DFT results

- TbB₃O₆ [Pca2₁]: r2SCAN, quasi-harmonic to first order αc (300 K, r²SCAN) 4.3 10⁻⁶/K
- 2H delafossite CuAlO₂: r2SCAN, quasi-harmonic to first order αc (300 K, r²SCAN) 2.1 10⁻⁶/K [experimental value: CuAlO2 (delafossite, R-3m): linear thermal expansion coefficient = 4.1 10⁻⁶/K (along c)]
- BeB2S4 [I-4]: r2SCAN, quasi-harmonic to first order αc (300 K, r²SCAN) 3.4 10⁻⁶/K
- CaHf(BO₃)₂ [R-3]: r2SCAN, quasi-harmonic to first order αc (300 K, r²SCAN) 13.3 10⁻⁶/K